We ran hybrid DFT (HSE06) on the (100) facet of HfPd5Cu2 in I4/mmm, #139 (10.0-Å-thick slab) (remark: doubtful: it includes the strain energy of another functional's geometry) and found that its surface energy is 1.7 J m-2.
When the (010) facet of Ti2NbAl3 in Cmmm, #65 (11.9-Å-thick slab) is calculated with DFT (PBEsol), the surface energy is 1.8 J m-2.
When the (010) facet of Y3Ag2Si4 in C2/m, #12 (4.2-Å-thick slab) is calculated with DFT (PBEsol), the surface energy is 1.3 J m-2.
When the (0001) facet of CoPt2Al4 in R-3m, #166 (20.3-Å-thick slab) is calculated with r2SCAN+SOC, the surface energy is 1.5 J m-2.
We ran DFT (r2SCAN) on the (100) facet of TaNbC2 in P4/nmm, #129 (6.3-Å-thick slab) and found that its surface energy is 3.3 J m-2.
We ran PET-OMat-S (machine-learned potential) on the (11-20) facet of HfZr2SiC4 in P3m1, #156 (6.9-Å-thick slab) and found that its surface energy is 1.3 J m-2.
When the (001) facet of HfNb2Sb in Cmcm, #63 (3.6-Å-thick slab) is calculated with DFT (r2SCAN), the surface energy is 1.9 J m-2.
We ran r2SCAN+SOC on the (10-10) facet of SrAu2AgZn2 in P-3m1, #164 (15.4-Å-thick slab) (remark: doubtful: it includes the strain energy of another functional's geometry) and found that its surface energy is 1.1 J m-2.